Simulation summary

compound & symmetry & case & method & result \\
\hline
rhombohedral Hf4Zr2TiN7 & R3m & C(N) (site 4 of 7), 14.3% C-doped & r2SCAN & unit cell dimension a 3.207 Å; mean distance between the dopant and its 6 nearest neighbours 2.274 Å; per-atom volume change ΔV/V_0 1.232 % \\
tetragonal Sc3CoCu2 & P4/mmm & - & PBEsol & K_0 106 GPa \\
Ni5Al & Cmmm & - & AM05 & DOS within ~0.4 eV of E_F 1.291 states/eV per atom; spin polarization ratio near the Fermi energy -23.02 %; largest on-site spin moment 0.246 μ_B \\
cubic Rh6Al2B & Fm-3m & (1 1 1) surface plane, 13.5 Å thick layer & r2SCAN & E_vac − E_F 4.87 eV \\